DFT results

crystal & symmetry & theory & result \\
\hline
SrGaSi & P-6m2 & r2SCAN+rVV10 & share of sunlight that a flat surface absorbs 56 %; plasmonic quality −ε1/ε2 at 633 nm 0.00; reflectance at 633 nm 31 %; transmittance of daylight through a film 10 nm thick 36 %; contrast of the reflectance between polarisations at 633 nm 21 points \\
Rb$_2$TiO$_3$ & Cmcm & r²SCAN & volume 17.4 Å³ per atom \\